First-principles data

rigid-ion Morse (force field) gives thortveitite (Sc2Si2O7) (C2/m) (-3% (100) biaxial strain) an E_strained − E_unstrained of 20.81 meV/atom and an average in-plane stress (tensile positive) of -9.720 GPa. r²SCAN+SOC predicts that tetragonal IrRuBaAs2 (I-4m2) has a cell volume per atom of 21.6 Å^3/atom. r²SCAN predicts that monoclinic Ga4N3P (Pm) has a mass density of 5.476 g/cm^3, a mean NN distance of 2.000 angstrom, an a-axis length of 5.480 angstrom, a cell length b of 3.341 angstrom, a unit cell dimension c of 5.828 angstrom and a ∠(a, c) of the conventional cell of 90.35 degrees. PET-MAD-S 1.6 (machine-learned potential) predicts that CsLiAgCl2I (P21) has a cell volume per atom of 32.8 Å^3/atom. Stillinger-Weber (force field) gives Cd4Se3S (P-43m) an excess enthalpy over a mechanical mixture of F-43m CdS and F-43m CdSe of 3.546 meV/atom. rev-vdW-DF2 gives monoclinic Sb2Te5 (C2/m) an enthalpy of formation of 0.03 eV per atom. N12 predicts that BeZnSi2As4 (I-4) (remark: doubtful) has an electron effective mass of 0.48 mₑ. HSE06 gives orthorhombic NiLa2Sb (Amm2) (keeping the Sc2NiSb lattice) a lowest zone-center optical phonon frequency (negative if imaginary) of 28.88 cm-1. GGA-PBEsol gives tetragonal In2AgAsTe2 (I-4m2) a shear modulus (VRH average) of 16.98 GPa, a Hill-averaged Young's modulus of 45.54 GPa, an elastic constant C11 of 74.25 GPa, an elastic constant C12 of 28.42 GPa, an elastic constant C13 of 40.58 GPa and an elastic constant C33 of 62.88 GPa. GGA-PBEsol gives GaAl2BN4 (I-42m) (-1% biaxial strain in the (001) plane) a lowest zone-center optical phonon frequency (negative if imaginary) of 262.7 cm-1, a mean clamped-ion dielectric constant of 5.193, a Tr(κL)/3 at 300 K of 81.60 W/mK, a κ_lat ⊥ c at 300 K of 85.95 W/mK, a c-axis κ_lat at 300 K of 72.89 W/mK and a mean phonon thermal conductivity κph at 300 K, excluding phonon-isotope scattering of 85.44 W/mK. r²SCAN+rVV10 predicts that orthorhombic Al3NiAg2Ti2Hf (Amm2) has a cell volume per atom of 16.1 Å^3/atom. GGA-PBEsol gives B2 MnPd (Pm-3m) (+1.8% shear strain between [110] and [001]) (remark: not the ground state) a magnetic moment per atom of 2.19 μB/atom.